Calculated properties

trigonal Ru7Rh5 in P3m1, trigonal by vdW-DF → mean density of states in a window of roughly ±0.4 eV centred on EF 1.071 states/eV per atom